At the DFT (LDA) level, a two-dimensional structure of PdNb₂S₃Se₃ (space group Cm) (1-layer) (remark: doubtful) shows a work function of 5.54 eV.

According to DFT-PBEsol, a (110) film of SrCd2 (about 11 Å thick, with Ag for the outermost Cd) has a work function of 3.19 eV.

According to optB88-vdW, the (100) surface of LaTiIr₂Ga (space group I-4m2) (6.1 Å thick) has a work function of 3.44 eV.

At the BLYP level, a (10-10) film of Hf2Mn3Fe (about 12 Å thick (on the ordered crystal's own axes), with Ti for the outermost Mn) shows a work function of 2.78 eV.

At the rVV10 level, a sheet of NbCo2Te3 (space group P21/m) (1 layer) shows a work function of 4.60 eV.

According to DFT (r2SCAN), the (10-10) surface of SrPtAl₂ (space group R-3m) (9.9 Å thick) has a work function of 3.07 eV.

According to r2SCAN+rVV10, the (110) surface of Sc2RuNi (space group Fm-3m) (8.9 Å film) has a work function of 4.05 eV.

According to r2SCAN+SOC, the (001) surface of Ti₄CSb₂ (space group I4/mmm) (21.0 Å thick) has a work function of 3.69 eV.

At the DFT (r2SCAN) level, a (001) thin film of ZrAgAl (≈11-Å-thick layer, indices in the ordered crystal's lattice basis) shows a work function of 3.93 eV.

At the DFT-PBEsol level, the (010) surface of BaPd2Al5 (space group Immm) (11.0 Å film) shows a work function of 3.64 eV.

At the TM level, the (100) surface of FeIr₂Rh (space group I4/mmm) (3.8 Å thick) shows a work function of 5.12 eV.

At the r2SCAN+SOC level, the (001) surface of BaCaSb (space group P4/nmm) (17.6 Å film) shows a work function of 2.20 eV.

At the DFT (r2SCAN) level, the (110) surface of Mg3PdZn (space group C2/m) (8.7 Å film) shows a work function of 3.51 eV.

According to DFT (LDA), the (110) surface of NbPd (space group P4/mmm) (9.8 Å film) has a work function of 4.54 eV.

According to BEEF-vdW, the (11-20) surface of Au₄In₃Sb₃ (space group P3m1) (4.6 Å thick) has a work function of 4.49 eV.

According to MS-PBEl, the neutral Va_Mo defect (site 1 of 2) in a sheet of TaMo₂S₆ (27-atom host supercell) has a work function of 5.84 eV.